Simulation summary

## antiparallel bilayer of boron phosphide on MoS2 midway between AbA Ba and AbA Cb stacking, sites lettered from the bottom, anions in capitals, strained to a common lattice
RPA@PBEsol on r2SCAN+rVV10 geometries results
remark: not checked against measurements; sensitive to the layer spacing, which this method didn't relax
energy relative to AbA Ba stacking: -4.65 meV per unit cell